r2SCAN+SOC gives monoclinic TiAl6 [No. 12] an average volume per atom of 16 Å³ per atom.
HSE06+D3(BJ) gives triclinic Al2Ge4O11 [No. 2] (remark: without LO-TO splitting) a top zone-centre optical mode of 1069 cm⁻¹.
vdW-DF-cx predicts that monoclinic Zr2TiSSe5 [No. 8] (under an applied pressure of 0.5 GPa) has a density of states within about 0.2 eV of the Fermi energy of 0.126 states/eV per atom.
TPSS predicts that BaSeI [Immm] (remark: doubtful) has a directional harmonic mean hole mass ⟨1/mh*⟩⁻¹ of 2.444 m_e.
PET-OMat-S (machine-learned potential) predicts that rhombohedral SrNiCu2 [No. 160] has an average volume per atom of 19 Å³ per atom.
DD-PBE0+SOC predicts that tetragonal ordered Ba0.5Ca0.5InAlTe4 [No. 89] ((001) biaxial strain, ε = -1%) has a computed E_gap of 1.2 eV.
SCAN+rVV10 predicts that Zn2PbSeS3 [Cm] has an average volume per atom of 23 Å³ per atom.
MACE-MPA-0 (machine-learned potential) gives orthorhombic MgTi5Al2 [No. 65] a Voigt–Reuss–Hill shear modulus of 43.85 GPa, a Young's modulus (Voigt–Reuss–Hill average) of 115.2 GPa, a largest normal-mode wavenumber at the simulation cell's Brillouin-zone center of 281.6 cm⁻¹, an energy relative to the composition-weighted average of Ti3Al and Mg3Al in their I4/mmm forms of 38.08 meV per atom, a Hill-averaged Poisson ratio of 0.313 and a vL (polycrystal) of 6.478 km/s.